Calculated properties

When the reaction C2H5* → C2H5(g) (desorption of a radical) at a surface As atom on otherwise clean GaAs(001)-β2(2×4) surface (a neighbouring As bears nothing, the dimer is a top one, 2.55 nm² cell) is calculated with r2SCAN+rVV10, the length of the As-C bond before it breaks is 1.97 Å.